LAK gives N at O's lattice site in an m-HfO2(010) stack between TiN(001) electrodes, excess O 7.5 nm⁻² (N = 9.4×10¹³ cm⁻², 1.5 Å from the electrode's outermost plane at interface 1, site with 1 Hf and 1 Ti bonds) (remark: one site in one model) a number of electrons transferred from the defect to the electrode (Bader) of -0.43 and a Q_Bader(N) of -1.48 e.